Calculated properties

r2SCAN predicts that a (001)-oriented tetragonal intermetallic Sr2NiPt3Al4 surface (P-4m2) (outermost layer a half layer of Sr, subsurface Al and, on the other side, outermost layer a half layer of Sr, subsurface Pt) has a mean surface excess energy per unit area of 1.17 J m⁻² and a directionally averaged mean tensile surface stress f of 1.3 N/m.
r2SCAN predicts that a (011)-oriented surface of orthorhombic Sc4ZrN5 (scandium zirconium nitride) (Immm) (outermost layer a half layer of Sc, subsurface N, Sc, N and Zr and, on the other side, outermost layer a half layer of Sc, subsurface N, Sc, N, Sc, N and Zr) has a mean surface excess energy per unit area of 2.17 J m⁻² and a directionally averaged mean tensile surface stress f of 1.0 N/m.
r2SCAN+rVV10 predicts that a (110)-oriented surface of tetragonal AgMg2InTe4 (silver magnesium indium telluride) (I-42m) (outermost layer Mg2Te2, subsurface AgInTe2 and, on the other side, outermost layer AgInTe2, subsurface Mg2Te2) has a mean surface excess energy per unit area of 0.43 J m⁻² and a directionally averaged mean tensile surface stress f of 0.3 N/m.
r2SCAN predicts that a (10-10)-oriented rhombohedral La4Ge3S12 surface (R3c) (outermost layer Ge, subsurface LaS and, on the other side, outermost layer S, subsurface Ge) has a mean surface excess energy per unit area of 0.60 J m⁻², a filled surface-state level above Ev of 0.88 eV, a lowest empty surface level below the bottom of the conduction band of 0.54 eV and a directionally averaged mean tensile surface stress f of 0.7 N/m.
r2SCAN+rVV10 predicts that a (0001)-oriented rhombohedral La8Ge3Se5 surface (R-3m) (outermost layer a half layer of Se, subsurface 4 La) has a mean surface excess energy per unit area of 1.20 J m⁻² and a directionally averaged mean tensile surface stress f of -0.2 N/m.
r2SCAN gives a (01-11)-oriented surface of trigonal VMoC (vanadium molybdenum carbide) (P3m1) (outermost layer Mo, subsurface C and, on the other side, outermost layer V, subsurface C) a mean surface excess energy per unit area of 2.36 J m⁻² and a directionally averaged mean tensile surface stress f of 1.9 N/m.
r2SCAN gives the (103) surface of Ba4Bi3O10 (I4/mmm) (ending in BiO over O and BiO and, on the other side, ending in O over Ba) a mean surface excess energy per unit area of 0.58 J m⁻² and a directionally averaged mean tensile surface stress f of 1.2 N/m.
r2SCAN gives a (110)-oriented tetragonal intermetallic Y2Pt2In surface (P4/mbm) (outermost layer 2 In, subsurface Y and, on the other side, outermost layer Y, subsurface Pt) a mean surface excess energy per unit area of 1.37 J m⁻² and a directionally averaged mean tensile surface stress f of 1.0 N/m.
r2SCAN+rVV10 predicts that a (101)-oriented surface of monoclinic Mg2CdTe3 (magnesium cadmium telluride) (Cc) (outermost layer Mg2CdTe3, subsurface Mg2CdTe3) has a mean surface excess energy per unit area of 0.44 J m⁻² and a directionally averaged mean tensile surface stress f of 0.2 N/m.
r2SCAN predicts that a (001)-oriented orthorhombic intermetallic ScPdZn surface (Cmcm) (outermost layer ScPd, subsurface Zn and, on the other side, outermost layer Zn, subsurface ScPd) has a mean surface excess energy per unit area of 1.48 J m⁻² and a directionally averaged mean tensile surface stress f of 1.2 N/m.
r2SCAN gives the (100) surface of BaRh2 (Fd-3m) (ending in 2 Rh over Ba and, on the other side, ending in Ba over 2 Rh) a mean surface excess energy per unit area of 1.06 J m⁻² and a directionally averaged mean tensile surface stress f of 1.5 N/m.
r2SCAN predicts that a (11-21)-oriented hexagonal intermetallic Y3NiPt2Zn3 surface (P-62m) (outermost layer 2 Pt, subsurface 2 Y and, on the other side, outermost layer Zn, subsurface Ni) has a mean surface excess energy per unit area of 1.24 J m⁻² and a directionally averaged mean tensile surface stress f of 0.9 N/m.
r2SCAN predicts that the (100) surface of Ca2NiRhSn4 (Amm2) (ending in Sn over CaNi and, on the other side, ending in Sn over CaRh) has a mean surface excess energy per unit area of 0.88 J m⁻² and a directionally averaged mean tensile surface stress f of 1.3 N/m.
r2SCAN+rVV10 predicts that a (10-11)-oriented surface of trigonal Ca9Bi3N2 (calcium bismuth nitride) (P-3m1) (outermost layer Ca6N2, subsurface Ca and, on the other side, outermost layer Ca, subsurface CaBi3) has a mean surface excess energy per unit area of 0.64 J m⁻² and a directionally averaged mean tensile surface stress f of 1.2 N/m.
r2SCAN gives the (0001) surface of Y2PtSi3 (P6/mmm) (ending in 2 Y over PtSi3 and, on the other side, ending in PtSi3 over 2 Y) a mean surface excess energy per unit area of 1.83 J m⁻² and a directionally averaged mean tensile surface stress f of 0.5 N/m.
r2SCAN gives a (021)-oriented surface of orthorhombic Ti3GaC (titanium gallium carbide) (Cmcm) (outermost layer a half layer of Ti, subsurface Ga and, on the other side, outermost layer a half layer of Ti, subsurface C) a mean surface excess energy per unit area of 2.39 J m⁻² and a directionally averaged mean tensile surface stress f of 1.7 N/m.
r2SCAN predicts that a (111)-oriented E-Al18Cr2Mg3 surface (outermost layer 3 Al, subsurface Mg3Cr and, on the other side, outermost layer Mg, subsurface 3 Al) has a mean surface excess energy per unit area of 1.07 J m⁻² and a directionally averaged mean tensile surface stress f of 2.1 N/m.
r2SCAN predicts that a (112)-oriented tetragonal Zr3SiO8 surface (I-42m) (outermost layer 3 O, subsurface O and Zr3Si and, on the other side, outermost layer O, subsurface O and 2 O) has a mean surface excess energy per unit area of 1.39 J m⁻², a filled surface-state level above Ev of 1.03 eV, a lowest empty surface level below the bottom of the conduction band of 0.29 eV and a directionally averaged mean tensile surface stress f of 2.4 N/m.
r2SCAN gives a (10-10)-oriented trigonal ordered Mg0.2Zn0.8O surface (P3m1) (outermost layer Mg2Zn3O5, subsurface Zn5O5 and, on the other side, outermost layer Zn5O5, subsurface Mg2Zn3O5) a mean surface excess energy per unit area of 1.19 J m⁻², a filled surface-state level above Ev of 0.36 eV and a directionally averaged mean tensile surface stress f of -1.4 N/m.
r2SCAN gives a (001)-oriented chalcopyrite InCuSe2 surface (I-42d) (outermost layer 2 Se, subsurface CuIn and, on the other side, outermost layer CuIn, subsurface 2 Se) a mean surface excess energy per unit area of 0.73 J m⁻² and a directionally averaged mean tensile surface stress f of 0.9 N/m.
r2SCAN gives a (10-11)-oriented surface of rhombohedral Ba6In5N (barium indium nitride) (R-3c) (outermost layer In, subsurface In, Ba, BaIn (out of Ba2In) and Ba and, on the other side, outermost layer Ba (out of Ba2In), subsurface Ba and N) a mean surface excess energy per unit area of 0.58 J m⁻² and a directionally averaged mean tensile surface stress f of 0.3 N/m.
r2SCAN gives a (10-11)-oriented surface of rhombohedral Cu3MgFe2O8 (copper magnesium iron oxide) (R-3m) (outermost layer Cu, subsurface Fe and, on the other side, outermost layer Fe, subsurface 3 O) a mean surface excess energy per unit area of 1.63 J m⁻² and a directionally averaged mean tensile surface stress f of -0.1 N/m.
r2SCAN gives a (0001)-oriented surface of hexagonal ScRuP (scandium ruthenium phosphide) (P-62m) (outermost layer Sc3P, subsurface Ru3P2 and, on the other side, outermost layer Ru3P2, subsurface Sc3P) a mean surface excess energy per unit area of 2.48 J m⁻² and a directionally averaged mean tensile surface stress f of 1.4 N/m.
r2SCAN gives a (20-23)-oriented hexagonal intermetallic SmZnTl surface (P6_3/mmc) (outermost layer a half layer of Zn, subsurface Sm and, on the other side, outermost layer a half layer of Zn, subsurface Tl) a mean surface excess energy per unit area of 1.07 J m⁻² and a directionally averaged mean tensile surface stress f of 0.7 N/m.